Computed values

gallium nitride (GaN), N self-interstitial (N_i), charge +1, spin 1, about Cs symmetry, nucleus: Ga with 4 N at 1.96 Å, 2.91 Å from the atom with the most spin by DD-PBE0 on HSE06 geometries => ⁶⁹Ga quadrupole coupling constant 2.43 MHz, N↑ − N↓ in the atom's Voronoi cell 0.002 electrons